Computed values

Q: What does a learned potential give for Cu2MgZrO4 (P2/m, no. 10) (pair: Mg Zr)?
A: The energy change ΔE for the most favourable interchange of two atoms with a machine-learned force field is 0.40 eV and the relative energy of the lowest alternative ordering in a small cell (MLIP) is -13 meV atom⁻¹.